We ran r2SCAN+rVV10 on the (100) surface plane of VO2(R) (9.1 Å film) and found that its work function is 5.97 eV. Experiment gives VO2 (P21/c) a work function of 4.81 eV.